DFT results

[HSE06 on r²SCAN geometries] amorphous InGaZnO4, H atom (neighbours In at 1.75 Å (which has 4 O), Zn at 1.99 Å (3 O); nearest O at 2.54 and 2.60 Å) at an O vacancy holding one H (charge -1; as H on metal; the missing O was bonded to 3 In and 1 Zn; nearest metals Zn at 1.6 Å, In at 2.0 Å, In at 2.3 Å, In at 2.5 Å and Ga at 3.6 Å) (remark: such values missed their lab check, which had only other elements; a learned potential made the glass; metals trap two of the electrons, and in HSE06 such forms are almost never as stable as charge +1): quadrupolar coupling C_Q(²H) = 0.054 MHz, electric field gradient asymmetry parameter = 0.18